{"compound": "one Na atom on a suspended 1H-MoS2 monolayer having a single upper-face S vacancy, with 2% biaxial tensile strain", "system": "adatom arriving from the upper side, at its relaxed position, 80-atom periodic layer", "method": "r2SCAN+rVV10", "E_HOMO vs. vacuum level on the side with the atom [eV]": -5.07, "E_LUMO vs. vacuum level on the side with the atom [eV]": -4.48}
{"compound": "single Mo atom on Se-deficient freestanding monolayer 1T-PtSe2, with a closest pair of Se atoms removed from the top and bottom surfaces", "system": "relaxed adsorbed position, 46 atoms per periodic cell of the sheet", "method": "HSE06+rVV10 on r2SCAN+rVV10 geometries", "E_HOMO vs. vacuum level on the side with the atom [eV]": -5.78, "E_LUMO vs. vacuum level on the side with the atom [eV]": -4.56}